## rutile TiO2 (P42/mnm), point defect Pd_{Ti}, charge -1, spin 1/2, about D2h symmetry, nucleus: Ti with 6 O at 1.88 to 2.01 Å, 2.91 Å from the atom with the most spin, mean of 2 alike
r2SCAN on HSE06 geometries results
remark: not checked against measurements
quadrupole coupling eQVzz/h of ⁴⁷Ti: 20.7 MHz